Calculated properties

* single oxygen vacancy near the interface between (100)-oriented orthorhombic HfO2 and the amorphous SiO2 beneath it, 3.3 Å into the amorphous SiO2 from interface 2, at a site bonded to 2 Si: DFT-r2SCAN (remark: one site in one model; shallow levels aren't counted) stable charge state with the Fermi level at the VBM of orthorhombic HfO2 2 e, stable charge state with the Fermi level at the CBM of orthorhombic HfO2 0.00 e